[r2SCAN+rVV10] AlN (wurtzite), Gd content 16.7% of cation sites, (0001) growth plane, -3% biaxial strain, one quasi-random Al40Gd8N48 simulation cell, free of domain walls (remark: this method missed its lab check): piezoelectric constant d33,f of a clamped film (along its normal) = 2.79 pm/V
[r²SCAN] polar orthorhombic (Pca21) HfO2 with Al on 6.25% of the cation sites and compensating vacancies on 1.56% of the O sites, (001) film at -2% biaxial strain, one quasi-random Hf30Al2O63 cell, single domain, axis 1 the long one and 3 along the polarization as counted from fluorite (remark: not checked against measurements): piezoelectric constant d33,f of a clamped film (along its normal) = -1.49 pm/V
[GGA-PBEsol] ytterbium-doped ZrO2 in the polar Pca2_1 phase, Yb on 12.5% of cation sites with compensating V_O on 3.12% of O sites, zero external stress, one Zr28Yb4O62 SQS supercell, one domain, index 1 for the long axis and 3 for the polar axis, pointing along P relative to fluorite (remark: not checked against measurements; functionals disagree widely): piezoelectric constant d33,f of a clamped film (along c) = -1.17 pm/V
[LDA] GaN (wurtzite), Sc content 25% of cation sites, (0001) growth plane, 0% biaxial strain, one quasi-random Ga36Sc12N48 simulation cell, free of domain walls (remark: the same calculation in r2SCAN+rVV10 missed its lab check): piezoelectric constant d33,f of a clamped film (along its normal) = 5.88 pm/V
[r2SCAN+rVV10] AlN (wurtzite), Lu content 33.3% of cation sites, (0001) growth plane, +2% biaxial strain, one quasi-random Al32Lu16N48 simulation cell, free of domain walls (remark: this method missed its lab check): piezoelectric constant d33,f of a clamped film (along its normal) = 13.58 pm/V
[r²SCAN] polar orthorhombic (Pca21) ZrO2 with Er on 6.25% of the cation sites and compensating vacancies on 1.56% of the O sites, (001) film at -2% biaxial strain, one quasi-random Zr30Er2O63 cell, single domain, axis 1 the long one and 3 along the polarization as counted from fluorite (remark: not checked against measurements; functionals disagree widely): piezoelectric constant d33,f of a clamped film (along its normal) = -1.62 pm/V
[LDA] wurtzite AlN with Zn on 8.33% of the cation sites and Si on 8.33% of the cation sites, (0001) film at +2% biaxial strain, one quasi-random Al40Zn4Si4N48 cell, single domain (remark: the same calculation in r2SCAN+rVV10 missed its lab check): piezoelectric constant d33,f of a clamped film (along its normal) = 6.36 pm/V
[GGA-PBEsol] ZnO (wurtzite), Mg content 66.7% of cation sites, (0001) growth plane, -3% biaxial strain, one quasi-random Mg32Zn16O48 simulation cell, free of domain walls (remark: the same calculation in r2SCAN+rVV10 missed its lab check): piezoelectric constant d33,f of a clamped film (along its normal) = 4.88 pm/V
[GGA-PBEsol] polar orthorhombic (Pca21) ZrO2, (101) film at -2% biaxial strain, single domain, axis 1 the long one and 3 along the polarization as counted from fluorite (remark: not checked against measurements): piezoelectric constant d33,f of a clamped film (along its normal) = -6.04 pm/V
[r2SCAN+rVV10] wurtzite Al0.75Sc0.25N with Y on 16.7% of the cation sites, (0001) film at -2% biaxial strain, one quasi-random Al28Sc12Y8N48 cell, single domain (remark: this method missed its lab check): piezoelectric constant d33,f of a clamped film (along its normal) = 8.83 pm/V
[r2SCAN+rVV10] polar orthorhombic (Pca21) Hf0.5Zr0.5O2 with Al on 6.25% of the cation sites and compensating vacancies on 1.56% of the O sites, (111) film at +1% biaxial strain, one quasi-random Hf15Zr15Al2O63 cell, single domain, axis 1 the long one and 3 along the polarization as counted from fluorite (remark: not checked against measurements): piezoelectric constant d33,f of a clamped film (along its normal) = -1.52 pm/V
[HSE] polar orthorhombic (Pca21) Hf0.5Zr0.5O2 with C on 12.5% of the cation sites, stress-free, one quasi-random Hf14Zr14C4O64 cell, single domain, axis 1 the long one and 3 along the polarization as counted from fluorite (remark: not checked against measurements; functionals disagree widely): piezoelectric constant d33,f of a clamped film (along c) = -1.22 pm/V
[HSE] polar orthorhombic HfO2 whose cation sites are 12.5% La and 6.25% Ge, with 3.12% of the O sites vacant to compensate, zero external stress, one Hf26La4Ge2O62 SQS supercell, one domain, index 1 for the long axis and 3 for the polar axis, pointing along P relative to fluorite (remark: not checked against measurements; the polar phase is strongly distorted): piezoelectric constant d33,f of a clamped film (along c) = -5.35 pm/V
[GGA-PBEsol] gadolinium-doped HfO2 in the polar Pca2_1 phase, Gd on 6.25% of cation sites with compensating V_O on 1.56% of O sites, single-domain (111) epitaxial film at 0% in-plane biaxial strain, single Hf30Gd2O63 SQS, 1 ∥ long axis, 3 ∥ polarization defined relative to the fluorite phase (remark: not checked against measurements): piezoelectric constant d33,f of a clamped film (along its normal) = -1.92 pm/V
[GGA-PBEsol] polar orthorhombic (Pca21) ZrO2 with Ge on 9.38% of the cation sites, stress-free, one quasi-random Zr29Ge3O64 cell, single domain, axis 1 the long one and 3 along the polarization as counted from fluorite (remark: not checked against measurements): piezoelectric constant d33,f of a clamped film (along c) = -4.92 pm/V
[LDA] ZnO (wurtzite), Ca content 8.33% of cation sites, (0001) growth plane, 0% biaxial strain, one quasi-random Zn44Ca4O48 simulation cell, free of domain walls (remark: the same calculation in r2SCAN+rVV10 missed its lab check): piezoelectric constant d33,f of a clamped film (along its normal) = 7.35 pm/V
[GGA-PBEsol] indium-doped HfO2 in the polar Pca2_1 phase, In on 6.25% of cation sites with compensating V_O on 1.56% of O sites, single-domain (001) epitaxial film at 0% in-plane biaxial strain, single Hf30In2O63 SQS, 1 ∥ long axis, 3 ∥ polarization defined relative to the fluorite phase (remark: not checked against measurements): piezoelectric constant d33,f of a clamped film (along its normal) = -2.96 pm/V
[GGA-PBEsol] AlN (wurtzite), Sc content 16.7% of cation sites, (0001) growth plane, -2% biaxial strain, one quasi-random Al40Sc8N48 simulation cell, free of domain walls (remark: not checked against measurements): piezoelectric constant d33,f of a clamped film (along its normal) = 4.77 pm/V
[LDA] polar orthorhombic (Pca21) ZrO2 with Ca on 9.38% of the cation sites and compensating vacancies on 4.69% of the O sites, stress-free, one quasi-random Zr29Ca3O61 cell, single domain, axis 1 the long one and 3 along the polarization as counted from fluorite (remark: not checked against measurements; the polar phase is strongly distorted; functionals disagree widely): piezoelectric constant d33,f of a clamped film (along c) = -2.71 pm/V
[LDA] wurtzite AlN with Zn on 16.7% of the cation sites and Hf on 16.7% of the cation sites, (0001) film at +3% biaxial strain, one quasi-random Al32Zn8Hf8N48 cell, single domain (remark: the same calculation in r2SCAN+rVV10 missed its lab check): piezoelectric constant d33,f of a clamped film (along its normal) = 17.59 pm/V
[r²SCAN] wurtzite-type GaN with calcium substituted on 8.33% and hafnium on 8.33% of the cation sites, (0001) growth plane, +2% biaxial strain, one quasi-random Ga40Ca4Hf4N48 simulation cell, free of domain walls (remark: the same calculation in r2SCAN+rVV10 missed its lab check): piezoelectric constant d33,f of a clamped film (along its normal) = 5.43 pm/V
[LDA] scandium-doped Hf0.5Zr0.5O2 in the polar Pca2_1 phase, Sc on 12.5% of cation sites with compensating V_O on 3.12% of O sites, single-domain (001) epitaxial film at -2% in-plane biaxial strain, single Hf14Zr14Sc4O62 SQS, 1 ∥ long axis, 3 ∥ polarization defined relative to the fluorite phase (remark: not checked against measurements; the polar phase is strongly distorted; functionals disagree widely): piezoelectric constant d33,f of a clamped film (along its normal) = 1.74 pm/V
[r2SCAN+rVV10] yttrium-doped HfO2 in the polar Pca2_1 phase, Y on 6.25% of cation sites with compensating V_O on 1.56% of O sites, single-domain (001) epitaxial film at -3% in-plane biaxial strain, single Hf30Y2O63 SQS, 1 ∥ long axis, 3 ∥ polarization defined relative to the fluorite phase (remark: not checked against measurements; functionals disagree widely): piezoelectric constant d33,f of a clamped film (along its normal) = -1.35 pm/V
[LDA] Al0.67Sc0.33N (wurtzite), La content 8.33% of cation sites, (0001) growth plane, -1% biaxial strain, one quasi-random Al28Sc16La4N48 simulation cell, free of domain walls (remark: the same calculation in r2SCAN+rVV10 missed its lab check): piezoelectric constant d33,f of a clamped film (along its normal) = 11.14 pm/V
[GGA-PBEsol] Hf0.5Zr0.5O2 (Pca2₁) doped with Ce at 6.25% of the cation sublattice, single-domain (111) epitaxial film at +3% in-plane biaxial strain, single Hf15Zr15Ce2O64 SQS, 1 ∥ long axis, 3 ∥ polarization defined relative to the fluorite phase (remark: not checked against measurements): piezoelectric constant d33,f of a clamped film (along its normal) = 0.04 pm/V
[r²SCAN] polar orthorhombic (Pca21) Hf0.5Zr0.5O2 with Y on 6.25% of the cation sites and Ta on 6.25% of the cation sites, (001) film at 0% biaxial strain, one quasi-random Hf14Zr14Y2Ta2O64 cell, single domain, axis 1 the long one and 3 along the polarization as counted from fluorite (remark: not checked against measurements): piezoelectric constant d33,f of a clamped film (along its normal) = -3.72 pm/V
[GGA-PBEsol] HfO2 (Pca2₁) doped with Sn at 6.25% of the cation sublattice, single-domain (111) epitaxial film at 0% in-plane biaxial strain, single Hf30Sn2O64 SQS, 1 ∥ long axis, 3 ∥ polarization defined relative to the fluorite phase (remark: not checked against measurements): piezoelectric constant d33,f of a clamped film (along its normal) = -2.00 pm/V
[r2SCAN+rVV10] polar orthorhombic Hf0.5Zr0.5O2 whose cation sites are 6.25% Al and 6.25% Sc, with 3.12% of the O sites vacant to compensate, zero external stress, one Hf14Zr14Al2Sc2O62 SQS supercell, one domain, index 1 for the long axis and 3 for the polar axis, pointing along P relative to fluorite (remark: not checked against measurements; a more distorted form of the stress-free polar phase is lower): piezoelectric constant d33,f of a clamped film (along c) = -7.27 pm/V
[r²SCAN] wurtzite-type AlN with magnesium substituted on 16.7% and titanium on 16.7% of the cation sites, (0001) growth plane, +1% biaxial strain, one quasi-random Al32Mg8Ti8N48 simulation cell, free of domain walls (remark: the same calculation in r2SCAN+rVV10 missed its lab check): piezoelectric constant d33,f of a clamped film (along its normal) = 9.31 pm/V
[r2SCAN+rVV10] magnesium-doped Hf0.5Zr0.5O2 in the polar Pca2_1 phase, Mg on 6.25% of cation sites with compensating V_O on 3.12% of O sites, single-domain (001) epitaxial film at -2% in-plane biaxial strain, single Hf15Zr15Mg2O62 SQS, 1 ∥ long axis, 3 ∥ polarization defined relative to the fluorite phase (remark: not checked against measurements): piezoelectric constant d33,f of a clamped film (along its normal) = 0.38 pm/V
[GGA-PBEsol] polar orthorhombic (Pca21) HfO2, film orientation (011), biaxial strain -1%, domain state: single, tensor axes: 1 = long axis, 3 = P direction from the fluorite reference (remark: not checked against measurements): piezoelectric constant d33,f of a clamped film (along its normal) = -0.86 pm/V
[LDA] wurtzite-type AlN with zinc substituted on 8.33% and hafnium on 8.33% of the cation sites, (0001) growth plane, -1% biaxial strain, one quasi-random Al40Zn4Hf4N48 simulation cell, free of domain walls (remark: the same calculation in r2SCAN+rVV10 missed its lab check): piezoelectric constant d33,f of a clamped film (along its normal) = 5.11 pm/V